First-principles data

Calculations on NiCr11S16 [C2/m] with DFT (r2SCAN) yield a ΔH_f of -0.99 eV atom⁻¹. Calculations on Y2Rh5CuB2 [P4/mbm, #127] with DFT (r2SCAN) yield an EFG V_zz (Y) of 9.30 ×10²¹ V/m², an EFG asymmetry parameter η at the Y site of 0.62, an EFG V_zz (Cu) of 0.28 ×10²¹ V/m², an EFG asymmetry parameter η at the Cu site of 0.00, an absolute value of the nuclear quadrupole coupling constant of copper of 1.49 MHz and a highest nuclear quadrupole resonance frequency of copper of 0.744 MHz. Calculations on La5Pd2Al [I4/mcm] with DFT (r2SCAN) (remark: metallic, and in good metals electrons carry most of the heat) yield a Pugh ratio (K/G) of 3.45, a longitudinal sound velocity of 3.11 km/s, a shear sound velocity of 1.42 km/s, a v_m of 1.61 km/s, a Debye temperature θ_D of 156 K and a lower limit of lattice thermal conductivity of 0.35 W/m-K. Calculations on LaMgNiCd [Cmc2_1, #36] with DFT (r2SCAN) yield a bare conduction-electron plasma energy E_p of 3.35 eV, a lowest bare plasma energy over all polarisations of 2.51 eV, a ħω of the lowest plasmon of 11.89 eV, an absorptance averaged over the solar spectrum in the opaque limit of 42 %, a visible light transmittance of a 10 nm film of 19 % and a width of the energy range where the principal components of Re ε differ in sign of 0.00 eV. With DFT (r2SCAN), we obtain for Sc2Pd3Pt3 [Pmmm, #47] a D(E_F) with spin-orbit interaction of 0.74 per eV per atom. Calculations on Ni2Rh [Cmcm] with DFT (r2SCAN) yield an absorptive part ε_2 of the interband dielectric function averaged from 800 to 2500 nm of 59. Calculations on omega-niobium metal [P6/mmm, #191] with DFT (r2SCAN) yield an imaginary part of the interband dielectric function at 3 eV of 21 and an imaginary part of the interband dielectric function at 5 eV of 12. Calculations on Sc2Cu2Sn [Cmmm] with DFT (r2SCAN) yield a D(E_F) with spin-orbit interaction of 0.80 per eV per atom. With r²SCAN+U, we obtain for SrZnCo(PO4)2 [P-1, #2] a second-order elastic constant C44 of 53.1 GPa, a second-order elastic constant C55 of 45.3 GPa, a second-order elastic constant C66 of 48.8 GPa, a second-order elastic constant C14 of 9.9 GPa, a second-order elastic constant C15 of 16.4 GPa and a second-order elastic constant C16 of 6.8 GPa. With hybrid DFT (HSE06), we obtain for cubic Rb3Bi a calculated minimum direct energy gap of 0.78 eV, a calculated band gap including spin-orbit coupling of 0.20 eV and a calculated direct band gap with SOC of 0.33 eV. Calculations on 193Ir Mössbauer spectroscopy of Ti6IrSe2 [P-62m, #189] with DFT (r2SCAN) yield a chemical isomer shift of Ir relative to iridium metal of 2.95 mm/s. With r²SCAN+rVV10, we obtain for C8H18BrLiN2O4 [Fdd2, #43] an absolute value of the nuclear quadrupole coupling constant of nitrogen of 1.67 MHz, a highest nuclear quadrupole resonance frequency of nitrogen of 1.27 MHz, an EFG V_zz (Br) of -1.47 ×10²¹ V/m², an EFG asymmetry parameter η at the Br site of 0.37, an absolute value of the nuclear quadrupole coupling constant of bromine of 10.9 MHz and a highest nuclear quadrupole resonance frequency of bromine of 5.60 MHz.